Computed values

[HSE06] monoclinic hafnia, N_O–Ta_Hf pair, charge -1, spin 1/2, on the O site with 4 Hf at a mean 2.20 Å, about C1 symmetry, nucleus: Hf with 6 O at 2.06 to 2.26 Å and 1 N at 2.11 Å, 3.48 Å from the atom with the most spin (remark: hardly checked against measurements for such a metal; the isotropic part lacks core polarization): smallest-magnitude principal value of the ¹⁷⁷Hf hyperfine tensor = 19.5 MHz, intermediate-magnitude principal value of the ¹⁷⁷Hf hyperfine tensor = 21.0 MHz, largest-magnitude principal value of the ¹⁷⁷Hf hyperfine tensor = 21.6 MHz